Compound, Symmetry, Functional, Bulk modulus [GPa]
AcHgBi2, P4/nmm, r2SCAN+rVV10, 54